(100) Ni2Zn3Ge surface in Fd-3m, no. 227, top layer half a layer of Zn, then Zn
functional: DFT-r2SCAN
outer atoms move out from slab middle (Zn): -0.48 Å